Task: estimate the DFT (PBEsol) result for a (1 1 0) slab of tetragonal RuRh2Co2 intermetallic (I4/mmm, no. 139) (3.7 Å film).
Answer: E_vac − EF 5.01 eV

Task: estimate the r2SCAN meta-GGA result for L11 PtPd(11-20) (5.6 Å film).
Answer: E_vac − EF 5.29 eV

Task: estimate the PW91 result for a (1 0 0) slab of tetragonal PtPdSi (platinum palladium silicide) (I-4m2, no. 119) (8.2 Å film).
Answer: E_vac − EF 4.96 eV

Q: What does DFT (PBE) give for orthorhombic nickel monosilicide(1 0 0) (Pnma, no. 62) (10.3 Å film)?
A: The E_vac − EF is 4.76 eV.
Experimentally, NiSi (Pnma) has a work function of 4.82 eV.